Computed values

Within DFT (r2SCAN), hexagonal Eu2Ag6AlGa3 [P-6m2, hexagonal] (remark: without LO-TO splitting) is found to have a highest phonon wavenumber at q = 0 (without LO–TO splitting) of 278 1/cm. MgLiVO4 [Cmcm] (at 5 GPa) was studied in DFT (PBEsol) (remark: without LO-TO splitting), where its highest phonon wavenumber at q = 0 (without LO–TO splitting) equals 923 1/cm.